DFT results

1. α-cristobalite SiO2(101) with 4.9 Si-CH3 per nm², etch step (*O)3Si(CH3) + H2O(g) → (*O)3Si(OH) + CH4(g) (H2O replacing CH3), 1.63 nm² cell: transition-state theory on r2SCAN+rVV10 (remark: this method missed its lab check on barriers) log10 of the rate of crossing the barrier in s⁻¹ (from the gas at 1 Torr, per free site, 25 °C) -29.6, log10 of the rate of crossing the barrier in s⁻¹ (from the gas at 1 Torr, per free site, 250 °C) -16.1, log10 of the rate of crossing the barrier in s⁻¹ (from the gas at 1 Torr, per free site, 600 °C) -8.8, log10 of the rate constant of crossing the barrier in s⁻¹ (from the adsorbed state, 25 °C) -25.4, log10 of the rate constant of crossing the barrier in s⁻¹ (from the adsorbed state, 250 °C) -9.5, log10 of the rate constant of crossing the barrier in s⁻¹ (from the adsorbed state, 600 °C) -1.1
2. slab of Si(100)-(2×1) with one NH₂ and one H bonded to every dimer, NH₂ lining one side of the row and H the other, etch step (*Si)2(*SiH)Si(NH2) + HF(g) → (*Si)2SiF(NH2) + *SiH2 (HF breaking the Si-Si dimer bond), 1.18 nm² cell: transition-state theory on rev-vdW-DF2//r2SCAN+rVV10 (remark: r2SCAN+rVV10 missed its lab check on barriers; a higher saddle may lie on the way) log10 of the rate of crossing the barrier in s⁻¹ (from the gas at 1 Torr, per free site, 250 °C) -3.9, log10 of the rate of crossing the barrier in s⁻¹ (from the gas at 1 Torr, per free site, 600 °C) -0.9, log10 of the rate constant of crossing the barrier in s⁻¹ (from the adsorbed state, 25 °C) -11.4, log10 of the rate constant of crossing the barrier in s⁻¹ (from the adsorbed state, 250 °C) -0.6, log10 of the rate constant of crossing the barrier in s⁻¹ (from the adsorbed state, 600 °C) 5.2